Computed values

Within r2SCAN, intermetallic Mg$_2$Ga$_2$Sn (space group P4/mbm, tetragonal) is found to have an interband part of Im ε(ω) at a photon energy of 0.5 eV of 120, an interband part of Im ε(ω) at a photon energy of 0.75 eV of 99, an interband part of Im ε(ω) at a photon energy of 1 eV of 82, an interband part of Im ε(ω) at a photon energy of 1.25 eV of 56, an interband part of Im ε(ω) at a photon energy of 1.5 eV of 31 and an interband part of Im ε(ω) at a photon energy of 2 eV of 13.

Within r2SCAN, intermetallic Sc$_4$PdGa$_2$Al (space group R-3m, rhombohedral) is found to have an interband part of Im ε(ω) at a photon energy of 3 eV of 14 and an interband part of Im ε(ω) at a photon energy of 5 eV of 11.

Within r2SCAN, the strontium lanthanum palladium germanide SrLaPd$_5$Ge$_2$ (space group P4/mmm, tetragonal) is found to have an interband part of Im ε(ω) at a photon energy of 0.5 eV of 37, an interband part of Im ε(ω) at a photon energy of 0.75 eV of 20, an interband part of Im ε(ω) at a photon energy of 1 eV of 17, an interband part of Im ε(ω) at a photon energy of 1.25 eV of 20, an interband part of Im ε(ω) at a photon energy of 1.5 eV of 17 and an interband part of Im ε(ω) at a photon energy of 2 eV of 13.

intermetallic V$_6$Mo$_5$Ni (space group Immm, orthorhombic) was studied in r2SCAN, where its interband part of Im ε(ω) at a photon energy of 3 eV equals 23 and its interband part of Im ε(ω) at a photon energy of 5 eV equals 13.

Within r2SCAN, the magnesium iridium boride MgIrB$_4$ (space group Pbam, orthorhombic) is found to have an interband part of Im ε(ω) at a photon energy of 0.5 eV of 15, an interband part of Im ε(ω) at a photon energy of 0.75 eV of 8.2, an interband part of Im ε(ω) at a photon energy of 1 eV of 6.4, an interband part of Im ε(ω) at a photon energy of 1.25 eV of 6.6, an interband part of Im ε(ω) at a photon energy of 1.5 eV of 7.3 and an interband part of Im ε(ω) at a photon energy of 2 eV of 9.7.

the nickel palladium telluride Ni$_2$PdTe$_3$ (space group P2$_1$/m, monoclinic) was studied in r2SCAN+rVV10, where its interband part of Im ε(ω) at a photon energy of 0.5 eV equals 77, its interband part of Im ε(ω) at a photon energy of 0.75 eV equals 53, its interband part of Im ε(ω) at a photon energy of 1 eV equals 36, its interband part of Im ε(ω) at a photon energy of 1.25 eV equals 26, its interband part of Im ε(ω) at a photon energy of 1.5 eV equals 21 and its interband part of Im ε(ω) at a photon energy of 2 eV equals 12.

Mg3Pd4Ag (space group R-3m) was studied in r2SCAN, where its interband part of Im ε(ω) at a photon energy of 3 eV equals 7.0 and its interband part of Im ε(ω) at a photon energy of 5 eV equals 4.0.

intermetallic Y$_2$Cu$_3$Ga (space group Fmmm, orthorhombic) was studied in r2SCAN, where its interband part of Im ε(ω) at a photon energy of 0.5 eV equals 99, its interband part of Im ε(ω) at a photon energy of 0.75 eV equals 66, its interband part of Im ε(ω) at a photon energy of 1 eV equals 38, its interband part of Im ε(ω) at a photon energy of 1.25 eV equals 22, its interband part of Im ε(ω) at a photon energy of 1.5 eV equals 16 and its interband part of Im ε(ω) at a photon energy of 2 eV equals 8.4.

Within r2SCAN, the calcium palladium silver germanide CaPdAgGe$_2$ (space group I-4m2, tetragonal) is found to have an interband part of Im ε(ω) at a photon energy of 0.5 eV of 43, an interband part of Im ε(ω) at a photon energy of 0.75 eV of 27, an interband part of Im ε(ω) at a photon energy of 1 eV of 13, an interband part of Im ε(ω) at a photon energy of 1.25 eV of 12, an interband part of Im ε(ω) at a photon energy of 1.5 eV of 11 and an interband part of Im ε(ω) at a photon energy of 2 eV of 8.8.

Within r2SCAN, intermetallic Zr$_2$VIr$_3$ (space group P6$_3$/mmc, hexagonal) is found to have an interband part of Im ε(ω) at a photon energy of 3 eV of 23 and an interband part of Im ε(ω) at a photon energy of 5 eV of 12.

intermetallic TaAu$_5$ (space group C2/m, monoclinic) was studied in r2SCAN, where its interband part of Im ε(ω) at a photon energy of 0.5 eV equals 73, its interband part of Im ε(ω) at a photon energy of 0.75 eV equals 54, its interband part of Im ε(ω) at a photon energy of 1 eV equals 43, its interband part of Im ε(ω) at a photon energy of 1.25 eV equals 33, its interband part of Im ε(ω) at a photon energy of 1.5 eV equals 26 and its interband part of Im ε(ω) at a photon energy of 2 eV equals 19.

Within r2SCAN, intermetallic MgAu$_2$Zn$_2$Ga$_2$ (space group C2/m, monoclinic) is found to have an interband part of Im ε(ω) at a photon energy of 3 eV of 12 and an interband part of Im ε(ω) at a photon energy of 5 eV of 3.5.

S$_2$Sb$_5$Se$_5$ (space group C2/m, monoclinic) was studied in r2SCAN+rVV10, where its interband part of Im ε(ω) at a photon energy of 0.5 eV equals 15, its interband part of Im ε(ω) at a photon energy of 0.75 eV equals 9.3, its interband part of Im ε(ω) at a photon energy of 1 eV equals 9.0, its interband part of Im ε(ω) at a photon energy of 1.25 eV equals 13, its interband part of Im ε(ω) at a photon energy of 1.5 eV equals 18 and its interband part of Im ε(ω) at a photon energy of 2 eV equals 17.

Sr2CuAu3As4 (space group P-4m2) was studied in r2SCAN, where its interband part of Im ε(ω) at a photon energy of 0.5 eV equals 26, its interband part of Im ε(ω) at a photon energy of 0.75 eV equals 22, its interband part of Im ε(ω) at a photon energy of 1 eV equals 12, its interband part of Im ε(ω) at a photon energy of 1.25 eV equals 14, its interband part of Im ε(ω) at a photon energy of 1.5 eV equals 8.2 and its interband part of Im ε(ω) at a photon energy of 2 eV equals 12.

Within r2SCAN, C14 Laves phase Ru$_2$Zr is found to have an interband part of Im ε(ω) at a photon energy of 0.5 eV of 105, an interband part of Im ε(ω) at a photon energy of 0.75 eV of 81, an interband part of Im ε(ω) at a photon energy of 1 eV of 74, an interband part of Im ε(ω) at a photon energy of 1.25 eV of 60, an interband part of Im ε(ω) at a photon energy of 1.5 eV of 50 and an interband part of Im ε(ω) at a photon energy of 2 eV of 40.

Within r2SCAN, intermetallic NbWRh$_6$ (space group P-6m2, hexagonal) is found to have an interband part of Im ε(ω) at a photon energy of 3 eV of 37 and an interband part of Im ε(ω) at a photon energy of 5 eV of 10.

Within r2SCAN, CaAuZn (space group Pnma) is found to have an interband part of Im ε(ω) at a photon energy of 0.5 eV of 71, an interband part of Im ε(ω) at a photon energy of 0.75 eV of 43, an interband part of Im ε(ω) at a photon energy of 1 eV of 25, an interband part of Im ε(ω) at a photon energy of 1.25 eV of 16, an interband part of Im ε(ω) at a photon energy of 1.5 eV of 12 and an interband part of Im ε(ω) at a photon energy of 2 eV of 14.

intermetallic MgHfPdAg (space group F-43m, cubic) was studied in r2SCAN, where its interband part of Im ε(ω) at a photon energy of 0.5 eV equals 115, its interband part of Im ε(ω) at a photon energy of 0.75 eV equals 41, its interband part of Im ε(ω) at a photon energy of 1 eV equals 19, its interband part of Im ε(ω) at a photon energy of 1.25 eV equals 12, its interband part of Im ε(ω) at a photon energy of 1.5 eV equals 8.9 and its interband part of Im ε(ω) at a photon energy of 2 eV equals 7.7.

Within r2SCAN, intermetallic SrPdPtSn$_2$ (space group I-4m2, tetragonal) is found to have an interband part of Im ε(ω) at a photon energy of 0.5 eV of 49, an interband part of Im ε(ω) at a photon energy of 0.75 eV of 24, an interband part of Im ε(ω) at a photon energy of 1 eV of 18, an interband part of Im ε(ω) at a photon energy of 1.25 eV of 14, an interband part of Im ε(ω) at a photon energy of 1.5 eV of 11 and an interband part of Im ε(ω) at a photon energy of 2 eV of 8.1.

intermetallic Zr$_4$Ga$_3$Al (space group Pmm2, orthorhombic) was studied in r2SCAN, where its interband part of Im ε(ω) at a photon energy of 0.5 eV equals 30, its interband part of Im ε(ω) at a photon energy of 0.75 eV equals 29, its interband part of Im ε(ω) at a photon energy of 1 eV equals 26, its interband part of Im ε(ω) at a photon energy of 1.25 eV equals 20, its interband part of Im ε(ω) at a photon energy of 1.5 eV equals 18 and its interband part of Im ε(ω) at a photon energy of 2 eV equals 12.

Within r2SCAN, the lithium calcium germanide LiCaGe$_2$ (space group Pnma, orthorhombic) is found to have an interband part of Im ε(ω) at a photon energy of 0.5 eV of 21, an interband part of Im ε(ω) at a photon energy of 0.75 eV of 18, an interband part of Im ε(ω) at a photon energy of 1 eV of 12, an interband part of Im ε(ω) at a photon energy of 1.25 eV of 6.8, an interband part of Im ε(ω) at a photon energy of 1.5 eV of 8.3 and an interband part of Im ε(ω) at a photon energy of 2 eV of 7.7.

Mn2Co3Zn3 (space group Pmmm) was studied in r2SCAN, where its interband part of Im ε(ω) at a photon energy of 0.5 eV equals 52, its interband part of Im ε(ω) at a photon energy of 0.75 eV equals 33, its interband part of Im ε(ω) at a photon energy of 1 eV equals 30, its interband part of Im ε(ω) at a photon energy of 1.25 eV equals 27, its interband part of Im ε(ω) at a photon energy of 1.5 eV equals 28 and its interband part of Im ε(ω) at a photon energy of 2 eV equals 21.

Ca5Pd (space group Pmma) was studied in r2SCAN, where its interband part of Im ε(ω) at a photon energy of 3 eV equals 2.7 and its interband part of Im ε(ω) at a photon energy of 5 eV equals 2.7.

Within r2SCAN, intermetallic BaCu$_5$In$_2$ (space group Immm, orthorhombic) is found to have an interband part of Im ε(ω) at a photon energy of 0.5 eV of 75, an interband part of Im ε(ω) at a photon energy of 0.75 eV of 59, an interband part of Im ε(ω) at a photon energy of 1 eV of 41, an interband part of Im ε(ω) at a photon energy of 1.25 eV of 33, an interband part of Im ε(ω) at a photon energy of 1.5 eV of 25 and an interband part of Im ε(ω) at a photon energy of 2 eV of 12.

intermetallic Ti$_4$Mn$_3$Au (space group P4/mmm, tetragonal) was studied in r2SCAN, where its interband part of Im ε(ω) at a photon energy of 3 eV equals 20 and its interband part of Im ε(ω) at a photon energy of 5 eV equals 9.2.

Within r2SCAN, the lanthanum platinum arsenide LaPtAs (space group I4$_1$md, tetragonal) is found to have an interband part of Im ε(ω) at a photon energy of 0.5 eV of 12, an interband part of Im ε(ω) at a photon energy of 0.75 eV of 9.1, an interband part of Im ε(ω) at a photon energy of 1 eV of 14, an interband part of Im ε(ω) at a photon energy of 1.25 eV of 20, an interband part of Im ε(ω) at a photon energy of 1.5 eV of 23 and an interband part of Im ε(ω) at a photon energy of 2 eV of 13.

intermetallic Y$_2$PtIn$_8$ (space group P4/mmm, tetragonal) was studied in r2SCAN, where its interband part of Im ε(ω) at a photon energy of 0.5 eV equals 70, its interband part of Im ε(ω) at a photon energy of 0.75 eV equals 47, its interband part of Im ε(ω) at a photon energy of 1 eV equals 38, its interband part of Im ε(ω) at a photon energy of 1.25 eV equals 36, its interband part of Im ε(ω) at a photon energy of 1.5 eV equals 32 and its interband part of Im ε(ω) at a photon energy of 2 eV equals 27.

Within r2SCAN, intermetallic Ag$_2$InAl$_2$ (space group P4/mbm, tetragonal) is found to have an interband part of Im ε(ω) at a photon energy of 0.5 eV of 67, an interband part of Im ε(ω) at a photon energy of 0.75 eV of 61, an interband part of Im ε(ω) at a photon energy of 1 eV of 78, an interband part of Im ε(ω) at a photon energy of 1.25 eV of 71, an interband part of Im ε(ω) at a photon energy of 1.5 eV of 54 and an interband part of Im ε(ω) at a photon energy of 2 eV of 28.

Mg6RhAg5 (space group Immm) was studied in r2SCAN, where its interband part of Im ε(ω) at a photon energy of 0.5 eV equals 124, its interband part of Im ε(ω) at a photon energy of 0.75 eV equals 47, its interband part of Im ε(ω) at a photon energy of 1 eV equals 23, its interband part of Im ε(ω) at a photon energy of 1.25 eV equals 13, its interband part of Im ε(ω) at a photon energy of 1.5 eV equals 8.9 and its interband part of Im ε(ω) at a photon energy of 2 eV equals 10.

Within r2SCAN, intermetallic MoPt$_{14}$Cu (space group P4/mmm, tetragonal) is found to have an interband part of Im ε(ω) at a photon energy of 3 eV of 12 and an interband part of Im ε(ω) at a photon energy of 5 eV of 5.2.

Y6Ru2Ag (space group Immm) was studied in r2SCAN, where its interband part of Im ε(ω) at a photon energy of 0.5 eV equals 72, its interband part of Im ε(ω) at a photon energy of 0.75 eV equals 46, its interband part of Im ε(ω) at a photon energy of 1 eV equals 36, its interband part of Im ε(ω) at a photon energy of 1.25 eV equals 34, its interband part of Im ε(ω) at a photon energy of 1.5 eV equals 24 and its interband part of Im ε(ω) at a photon energy of 2 eV equals 20.

Within r2SCAN+rVV10, the lanthanum nitride La$_2$N (space group R-3m, rhombohedral) is found to have an interband part of Im ε(ω) at a photon energy of 3 eV of 3.6 and an interband part of Im ε(ω) at a photon energy of 5 eV of 6.3.